Simulation summary

[PBE+D3(BJ)] cubic intermetallic LiIn (Pm-3m), in the unit cell of LiAg: density of states within about 0.2 eV of the Fermi level = 0.214 states/eV per atom, mean Fermi velocity = 13.35 10⁵ m/s, Drude plasma energy (mean over directions) = 8.379 eV, resistivity times mean free path, ρλ (mean over directions) = 9.759 10⁻¹⁶ Ω m²
[PET-MAD-S 1.6 (machine-learned potential)] Heusler LiPd2Ge (Fm-3m), -2% [001] uniaxial strain (remark: without LO-TO splitting): highest zone-center phonon = 398 cm-1
[PET-OMat-S (machine-learned potential)] trigonal GeSi3 (P3m1), -2% (0001) biaxial strain: volume = 20.4 Å³/atom
[LDA] 211 MAX phase Nb2AlC, +1.2% [0001] uniaxial strain: density of states within about 0.2 eV of the Fermi level = 0.404 states/eV per atom